{"formula": "non-crystalline InGaZnO4", "case": "H atom (neighbours Ga at 1.62 Å (which has 3 O), In at 2.21 Å (5 O); nearest O at 2.58 and 2.97 Å) at an O vacancy holding one H (charge +1; as H on metal; the missing O was bonded to 2 In and 1 Ga; nearest metals Ga at 1.8 Å, In at 2.2 Å, In at 3.0 Å, Ga at 3.7 Å and Ga at 3.7 Å)", "xc": "LAK on r²SCAN geometries", "remark": "such values missed their lab check, which had only other elements; a learned potential made the glass", "C_Q (e²qQ/h) of ²H [MHz]": 0.063, "ηQ": 0.35}